Simulation summary

transition-state theory on ωB97M-V//PBE0-D3(BJ) predicts that the gas-phase reaction AuMe3(PMe3) + NH3 → AuMe2(NH2)(PMe3) + CH4 (remark: not checked against measurements; the barrier from the reactants' complex may be much higher) has a log10 of the reaction frequency per molecule (s⁻¹) in 100 Pa of co-reactant at 200 °C of -16.4, a log10 of the reaction frequency per molecule (s⁻¹) in 100 Pa of co-reactant at 300 °C of -13.0 and a log10 of the reaction frequency per molecule (s⁻¹) in 100 Pa of co-reactant at 400 °C of -10.6.
transition-state theory on PBE0-D3(BJ) gives the gas-phase reaction RuCl3 + H2 → RuHCl2 + HCl (remark: not checked against measurements; oxidative addition wasn't searched) a log10 of the reaction frequency per molecule (s⁻¹) in 100 Pa of co-reactant at 200 °C of -0.9, a log10 of the reaction frequency per molecule (s⁻¹) in 100 Pa of co-reactant at 300 °C of 0.0 and a log10 of the reaction frequency per molecule (s⁻¹) in 100 Pa of co-reactant at 400 °C of 0.6.
transition-state theory on PBE0-D3(BJ) predicts that the gas-phase reaction SiH2Br2 + H2O → SiH2Br(OH) + HBr (remark: not checked against measurements; the barrier from the reactants' complex may be much higher) has a log10 of the reaction frequency per molecule (s⁻¹) in 100 Pa of co-reactant at 200 °C of -2.2, a log10 of the reaction frequency per molecule (s⁻¹) in 100 Pa of co-reactant at 300 °C of -1.4 and a log10 of the reaction frequency per molecule (s⁻¹) in 100 Pa of co-reactant at 400 °C of -0.8.
transition-state theory on PBE0-D3(BJ) gives the gas-phase reaction BF3 + H2S → BF2(SH) + HF (remark: not checked against measurements; the barrier from the reactants' complex may be much higher) a log10 of the reaction frequency per molecule (s⁻¹) in 100 Pa of co-reactant at 200 °C of -9.1, a log10 of the reaction frequency per molecule (s⁻¹) in 100 Pa of co-reactant at 300 °C of -7.0 and a log10 of the reaction frequency per molecule (s⁻¹) in 100 Pa of co-reactant at 400 °C of -5.5.
transition-state theory on r2SCAN-D4//PBE0-D3(BJ) predicts that the gas-phase reaction SnBr4 + H2S → SnBr3(SH) + HBr (remark: not checked against measurements; the barrier from the reactants' complex may be much higher) has a log10 of the reaction frequency per molecule (s⁻¹) in 100 Pa of co-reactant at 200 °C of -4.0, a log10 of the reaction frequency per molecule (s⁻¹) in 100 Pa of co-reactant at 300 °C of -2.7 and a log10 of the reaction frequency per molecule (s⁻¹) in 100 Pa of co-reactant at 400 °C of -1.8.
transition-state theory on PBE0-D3(BJ) predicts that the gas-phase reaction SnMe(NMe2)3 + NH3 → Sn(NH2)(NMe2)3 + CH4 (remark: not checked against measurements; the barrier from the reactants' complex may be much higher) has a log10 of the reaction frequency per molecule (s⁻¹) in 100 Pa of co-reactant at 200 °C of -14.9, a log10 of the reaction frequency per molecule (s⁻¹) in 100 Pa of co-reactant at 300 °C of -11.9 and a log10 of the reaction frequency per molecule (s⁻¹) in 100 Pa of co-reactant at 400 °C of -9.7.
transition-state theory on CCSD(T)//PBE0-D3(BJ) predicts that the gas-phase reaction TiCp(OMe)3 + H2O → TiCp(OH)(OMe)2 + MeOH (remark: not checked against measurements; the barrier from the reactants' complex may be much higher) has a log10 of the reaction frequency per molecule (s⁻¹) in 100 Pa of co-reactant at 200 °C of -1.8, a log10 of the reaction frequency per molecule (s⁻¹) in 100 Pa of co-reactant at 300 °C of -1.2 and a log10 of the reaction frequency per molecule (s⁻¹) in 100 Pa of co-reactant at 400 °C of -0.7.
transition-state theory on ωB97M(2)//PBE0-D3(BJ) predicts that the gas-phase reaction Co(MeCp)(CO)2 + H2 → CoH(CO)2 + MeCpH (remark: not checked against measurements; the saddle lies below the separated products; far from the other functionals; a ground state's spin is unsure; the products need a change of spin; oxidative addition wasn't searched) has a log10 of the reaction frequency per molecule (s⁻¹) in 100 Pa of co-reactant at 200 °C of -33.8, a log10 of the reaction frequency per molecule (s⁻¹) in 100 Pa of co-reactant at 300 °C of -25.9 and a log10 of the reaction frequency per molecule (s⁻¹) in 100 Pa of co-reactant at 400 °C of -20.3.
transition-state theory on CCSD(T)//PBE0-D3(BJ) predicts that the gas-phase reaction SiH3(NsBu2) + NH3 → SiH2(NH2)(NsBu2) + H2 (remark: not checked against measurements; the barrier from the reactants' complex may be much higher) has a log10 of the reaction frequency per molecule (s⁻¹) in 100 Pa of co-reactant at 200 °C of -16.2, a log10 of the reaction frequency per molecule (s⁻¹) in 100 Pa of co-reactant at 300 °C of -13.1 and a log10 of the reaction frequency per molecule (s⁻¹) in 100 Pa of co-reactant at 400 °C of -10.9.
transition-state theory on ωB97M(2)//PBE0-D3(BJ) gives the gas-phase reaction RhCl(CO)2 + H2 → RhH(CO)2 + HCl (remark: not checked against measurements; the saddle lies below the separated products; a lower saddle may have been missed; oxidative addition wasn't searched) a log10 of the reaction frequency per molecule (s⁻¹) in 100 Pa of co-reactant at 200 °C of -0.5, a log10 of the reaction frequency per molecule (s⁻¹) in 100 Pa of co-reactant at 300 °C of 1.1 and a log10 of the reaction frequency per molecule (s⁻¹) in 100 Pa of co-reactant at 400 °C of 2.1.
transition-state theory on ωB97M-V//PBE0-D3(BJ) gives the gas-phase reaction Hf(OiPr)4 + NH3 → Hf(NH2)(OiPr)3 + iPrOH (remark: not checked against measurements; the saddle lies below the separated products; the barrier from the reactants' complex may be much higher) a log10 of the reaction frequency per molecule (s⁻¹) in 100 Pa of co-reactant at 200 °C of -3.5, a log10 of the reaction frequency per molecule (s⁻¹) in 100 Pa of co-reactant at 300 °C of -2.7 and a log10 of the reaction frequency per molecule (s⁻¹) in 100 Pa of co-reactant at 400 °C of -2.2.
transition-state theory on r2SCAN-D4//PBE0-D3(BJ) predicts that the gas-phase reaction Zn(NMe2)2 + NH3 → Zn(NH2)(NMe2) + HNMe2 (remark: not checked against measurements; the saddle lies below the separated products; the barrier from the reactants' complex may be much higher) has a log10 of the reaction frequency per molecule (s⁻¹) in 100 Pa of co-reactant at 200 °C of 3.2, a log10 of the reaction frequency per molecule (s⁻¹) in 100 Pa of co-reactant at 300 °C of 3.1 and a log10 of the reaction frequency per molecule (s⁻¹) in 100 Pa of co-reactant at 400 °C of 3.1.
transition-state theory on ωB97M(2)//PBE0-D3(BJ) predicts that the gas-phase reaction Al(OiPr)3 + H2S → Al(OiPr)2(SH) + iPrOH (remark: not checked against measurements; the saddle lies below the separated products; the reactants first form a complex; the barrier from the reactants' complex may be much higher) has a log10 of the reaction frequency per molecule (s⁻¹) in 100 Pa of co-reactant at 200 °C of 4.0, a log10 of the reaction frequency per molecule (s⁻¹) in 100 Pa of co-reactant at 300 °C of 3.7 and a log10 of the reaction frequency per molecule (s⁻¹) in 100 Pa of co-reactant at 400 °C of 3.6.
transition-state theory on ωB97M-V//PBE0-D3(BJ) predicts that the gas-phase reaction SeCl2 + H2O → SeCl(OH) + HCl (remark: not checked against measurements; the barrier from the reactants' complex may be much higher) has a log10 of the reaction frequency per molecule (s⁻¹) in 100 Pa of co-reactant at 200 °C of -7.1, a log10 of the reaction frequency per molecule (s⁻¹) in 100 Pa of co-reactant at 300 °C of -5.4 and a log10 of the reaction frequency per molecule (s⁻¹) in 100 Pa of co-reactant at 400 °C of -4.3.
transition-state theory on CCSD(T)//PBE0-D3(BJ) gives the gas-phase reaction As(OiPr)3 + NH3 → As(NH2)(OiPr)2 + iPrOH (remark: not checked against measurements; the barrier from the reactants' complex may be much higher) a log10 of the reaction frequency per molecule (s⁻¹) in 100 Pa of co-reactant at 200 °C of -10.2, a log10 of the reaction frequency per molecule (s⁻¹) in 100 Pa of co-reactant at 300 °C of -8.0 and a log10 of the reaction frequency per molecule (s⁻¹) in 100 Pa of co-reactant at 400 °C of -6.5.
transition-state theory on r2SCAN-D4//PBE0-D3(BJ) predicts that the gas-phase reaction Ru(EtCp)(dmpd) + H2 → Ru(EtCp)H + Hdmpd (dmpd: 2,4-dimethylpentadienyl) (remark: not checked against measurements; the saddle lies below the separated products; oxidative addition wasn't searched) has a log10 of the reaction frequency per molecule (s⁻¹) in 100 Pa of co-reactant at 200 °C of -18.3, a log10 of the reaction frequency per molecule (s⁻¹) in 100 Pa of co-reactant at 300 °C of -13.0 and a log10 of the reaction frequency per molecule (s⁻¹) in 100 Pa of co-reactant at 400 °C of -9.3.
transition-state theory on PBE0-D3(BJ) gives the gas-phase reaction SiMe2(OMe)2 + NH3 → SiMe2(NH2)(OMe) + MeOH (remark: not checked against measurements; the barrier from the reactants' complex may be much higher) a log10 of the reaction frequency per molecule (s⁻¹) in 100 Pa of co-reactant at 200 °C of -11.2, a log10 of the reaction frequency per molecule (s⁻¹) in 100 Pa of co-reactant at 300 °C of -8.8 and a log10 of the reaction frequency per molecule (s⁻¹) in 100 Pa of co-reactant at 400 °C of -7.1.
transition-state theory on PBE0-D3(BJ) predicts that the gas-phase reaction GeF4 + H2O → GeF3(OH) + HF (remark: not checked against measurements; the barrier from the reactants' complex may be much higher) has a log10 of the reaction frequency per molecule (s⁻¹) in 100 Pa of co-reactant at 200 °C of -2.1, a log10 of the reaction frequency per molecule (s⁻¹) in 100 Pa of co-reactant at 300 °C of -1.2 and a log10 of the reaction frequency per molecule (s⁻¹) in 100 Pa of co-reactant at 400 °C of -0.5.
transition-state theory on PBE0-D3(BJ) gives the gas-phase reaction P(OiPr)3 + NH3 → P(NH2)(OiPr)2 + iPrOH (remark: not checked against measurements; the barrier from the reactants' complex may be much higher) a log10 of the reaction frequency per molecule (s⁻¹) in 100 Pa of co-reactant at 200 °C of -20.8, a log10 of the reaction frequency per molecule (s⁻¹) in 100 Pa of co-reactant at 300 °C of -16.9 and a log10 of the reaction frequency per molecule (s⁻¹) in 100 Pa of co-reactant at 400 °C of -14.0.
transition-state theory on PBE0-D3(BJ) gives the gas-phase reaction Al(OEt)3 + NH3 → Al(NH2)(OEt)2 + EtOH (remark: not checked against measurements; the saddle lies below the separated products; the reactants first form a complex; the barrier from the reactants' complex may be much higher) a log10 of the reaction frequency per molecule (s⁻¹) in 100 Pa of co-reactant at 200 °C of 4.2, a log10 of the reaction frequency per molecule (s⁻¹) in 100 Pa of co-reactant at 300 °C of 5.0 and a log10 of the reaction frequency per molecule (s⁻¹) in 100 Pa of co-reactant at 400 °C of 5.3.
transition-state theory on CCSD(T)//PBE0-D3(BJ) predicts that the gas-phase reaction TiCp2Cl2 + H2 → TiCpHCl2 + CpH (remark: not checked against measurements) has a log10 of the reaction frequency per molecule (s⁻¹) in 100 Pa of co-reactant at 200 °C of -17.4, a log10 of the reaction frequency per molecule (s⁻¹) in 100 Pa of co-reactant at 300 °C of -13.6 and a log10 of the reaction frequency per molecule (s⁻¹) in 100 Pa of co-reactant at 400 °C of -11.0.
transition-state theory on ωB97M(2)//PBE0-D3(BJ) gives the gas-phase reaction Sn(NEtMe)4 + H2S → Sn(NEtMe)3(SH) + HNEtMe (remark: not checked against measurements; the reactants first form a complex; the barrier from the reactants' complex may be much higher) a log10 of the reaction frequency per molecule (s⁻¹) in 100 Pa of co-reactant at 200 °C of 2.0, a log10 of the reaction frequency per molecule (s⁻¹) in 100 Pa of co-reactant at 300 °C of 2.0 and a log10 of the reaction frequency per molecule (s⁻¹) in 100 Pa of co-reactant at 400 °C of 2.0.
transition-state theory on r2SCAN-D4//PBE0-D3(BJ) predicts that the gas-phase reaction GeF4 + H2S → GeF3(SH) + HF (remark: not checked against measurements; the barrier from the reactants' complex may be much higher) has a log10 of the reaction frequency per molecule (s⁻¹) in 100 Pa of co-reactant at 200 °C of -4.0, a log10 of the reaction frequency per molecule (s⁻¹) in 100 Pa of co-reactant at 300 °C of -2.7 and a log10 of the reaction frequency per molecule (s⁻¹) in 100 Pa of co-reactant at 400 °C of -1.8.
transition-state theory on r2SCAN-D4//PBE0-D3(BJ) predicts that the gas-phase reaction Rh(allyl)(chd) + H2 → RhH(chd) + propene (chd: 1,3-cyclohexadiene) (remark: not checked against measurements; a lower saddle may have been missed; oxidative addition wasn't searched) has a log10 of the reaction frequency per molecule (s⁻¹) in 100 Pa of co-reactant at 200 °C of -12.1, a log10 of the reaction frequency per molecule (s⁻¹) in 100 Pa of co-reactant at 300 °C of -9.3 and a log10 of the reaction frequency per molecule (s⁻¹) in 100 Pa of co-reactant at 400 °C of -7.3.